First-principles data

Calculations on trigonal SrZn2Sb2 in P-3m1, trigonal with DFT-PBE (remark: doubtful) yield a density of states within about 0.2 eV of the Fermi level of 0.040 states/eV per atom.
Calculations on B1 CdO (+1.5% biaxial strain in the (111) plane, other dimensions held) with DFT-PBE (remark: doubtful) yield a density of states within about 0.2 eV of the Fermi level of 0.043 states/eV per atom.
Calculations on rhombohedral MoSiC2 in R3m, rhombohedral with DFT-r2SCAN yield a density of states within about 0.2 eV of the Fermi level of 0.356 states/eV per atom, a mean Fermi velocity of 3.181 10⁵ m/s, a Drude plasma energy (mean over directions) of 3.001 eV, a Drude plasma energy (in the basal plane) of 3.403 eV, a Drude plasma energy (along c) of 1.962 eV and a resistivity times mean free path, ρλ (mean over directions) of 20.29 10⁻¹⁶ Ω m².
With DFT-PBEsol, we obtain for tetragonal LaOs2Si2 in I4/mmm, tetragonal a density of states within about 0.2 eV of the Fermi level of 0.509 states/eV per atom, a shear modulus (Hill average) of 83.73 GPa, a Young's modulus (Hill average) of 212.2 GPa, an elastic constant C11 of 266.8 GPa, an elastic constant C12 of 104.7 GPa and an elastic constant C13 of 106.3 GPa.
With LDA (VWN), we obtain for NiCuAl in P3m1 a density of states within about 0.2 eV of the Fermi level of 0.530 states/eV per atom and a mean Fermi velocity of 5.007 10⁵ m/s.
Calculations on CsCl-type CaTl in Pm-3m, cubic with DFT-r2SCAN yield a density of states within about 0.2 eV of the Fermi level of 0.442 states/eV per atom and a mean Fermi velocity of 10.14 10⁵ m/s.
With DFT-r2SCAN, we obtain for tetragonal TaIrCo2 in P4/mmm, tetragonal a density of states within about 0.2 eV of the Fermi level of 0.622 states/eV per atom and a mean Fermi velocity of 3.504 10⁵ m/s.
With TPSS, we obtain for CaZn2Sb2 in P-3m1 a density of states within about 0.2 eV of the Fermi level of 0.035 states/eV per atom.
Calculations on LaAl2Ga2 in P-3m1 with DFT-PBEsol yield a density of states within about 0.2 eV of the Fermi level of 0.488 states/eV per atom, a Drude plasma energy (mean over directions) of 4.491 eV, a Drude plasma energy (in the basal plane) of 4.369 eV, a Drude plasma energy (along c) of 4.724 eV, a resistivity times mean free path, ρλ (mean over directions) of 14.87 10⁻¹⁶ Ω m² and a resistivity times mean free path, ρλ (in the basal plane) of 15.30 10⁻¹⁶ Ω m².
With DFT-r2SCAN, we obtain for cubic Ti3BPb in Pm-3m, cubic (on the lattice of Sc3BPb) a density of states within about 0.2 eV of the Fermi level of 0.795 states/eV per atom, a spin polarisation near the Fermi level of 46.31 % and a largest spin moment on one atom of 0.759 μB.
With DFT (LDA), we obtain for HfNbN in P4/nmm (on the lattice of TaNbN) a density of states within about 0.2 eV of the Fermi level of 0.624 states/eV per atom.
With WC, we obtain for rhombohedral TaTiC in R3m, rhombohedral (on the lattice of ZrTiC) a density of states within about 0.2 eV of the Fermi level of 0.751 states/eV per atom and a mean Fermi velocity of 3.403 10⁵ m/s.